Simulation summary

r2SCAN predicts that trigonal Sc$_2$HfRu$_3$ [P$\bar{3}$m1] has a cell length a of 4.532 Å and a c-axis length of 11.08 Å.
LDA (VWN) predicts that the (11-20) surface of ScInS2 [R-3m] (7.4 Å film) has a calculated energy band gap of 1.12 eV.
r2SCAN gives a neutral missing Ta atom (site 1 of 4) in hexagonal Ta$_5$MoN$_6$ [P$\bar{6}$] (36-atom supercell) an average nearest-neighbor outward relaxation at the defect site of 0.022 Å and a displacement d$_{max}$ of the most displaced host atom of 0.050 Å.
HSE12s predicts that a neutral Mg vacancy (site 1 of 3) in Mg6VCrO8 [P4/mmm] (32-atom cell) has a total spin magnetic moment of the cell of 0.222 μ_B and a maximum local spin moment of 2.741 μ_B.